rev-vdW-DF2 predicts that CH3I adsorbed on Al-terminated RuAl(100) has a smallest bond length between I of the adsorbate and Al of the surface of 2.93 Å, an internal C-H bond length of the adsorbate of 1.09 Å and an internal C-I bond length of the adsorbate of 2.19 Å.